Compound; Symmetry; Functional; net spin moment [μB per atom]
monoclinic NiAu(CN)3; C2/m, No. 12; DFT-r2SCAN; 0.00
monoclinic Na2PdP2; P21/c, No. 14; r2SCAN+rVV10; 0.00
Lu2MnCrO7; Imma; r2SCAN+U; 0.45
tetragonal Ac2SeF4; P4mm, No. 99; r2SCANh; 0.00